lanthanum oxysulfate in C2/c by r2SCANh, of the electrons alone, at long wavelengths -> optical birefringence 0.069, refraction index 1.857